Calculated properties

| Formula | Space group | Functional | Density ρ [g/cc] | Crystal binding energy relative to isolated atoms [eV atom⁻¹] | Density of states at the Fermi energy [per eV per atom] |
|---|---|---|---|---|---|
| AgBi3Te3S2 | R3m | GGA-PBE | 6.96 | 2.84 | 0.03 |